{"compound": "ZrSnSe4", "space_group": "Cmc21", "system": "atomically thin sheet, layer count 1", "method": "HSE12s", "ionisation energy [eV]": 5.4}
{"compound": "Ba2SrB2O6", "space_group": "C2/m", "system": "(100) surface, 8.5 Å film", "method": "N12", "ionisation energy [eV]": 3.9}
{"compound": "pyrite-type SnN2", "system": "(001) slab, 5.1 Å thick", "method": "r²SCAN", "ionisation energy [eV]": 4.3}
{"compound": "MgGeO3 ilmenite", "system": "(10-11) slab, 12.3 Å thick", "method": "vdW-DF-cx", "ionisation energy [eV]": 6.0}
{"compound": "WSSe", "space_group": "Pnnm", "system": "sheet, 3 layers", "method": "r2SCAN+D3(BJ)", "ionisation energy [eV]": 5.2}
{"compound": "Cd2Zn3Se2Te3", "space_group": "Cm", "system": "(010) slab, 4.3 Å thick", "method": "N12-SX", "ionisation energy [eV]": 5.8}
{"compound": "Al2SiTe", "space_group": "I-42d", "system": "(110) slab, 10.5 Å thick", "method": "HSE06", "ionisation energy [eV]": 5.3}
{"compound": "AgBSe2", "space_group": "I-42d", "system": "(110) slab, 6.0 Å thick", "method": "GGA-PBEsol", "ionisation energy [eV]": 5.5}
{"compound": "BaAl2S4", "space_group": "I422", "system": "(100) slab, 15.3 Å thick", "method": "GGA-PBEsol", "ionisation energy [eV]": 6.2}
{"compound": "ordered NaCl0.8Br0.2", "space_group": "C2/m", "system": "(110) slab, 3.8 Å thick", "method": "r²SCAN", "ionisation energy [eV]": 6.8}
{"compound": "HfSSe", "space_group": "C2/c", "system": "atomically thin sheet, 2-layer-thick film", "method": "HSE06+D3", "ionisation energy [eV]": 6.5}
{"compound": "LaCuO3", "space_group": "Pbcm", "system": "(010) surface, 6.3 Å film", "method": "GGA-PBEsol", "ionisation energy [eV]": 4.7}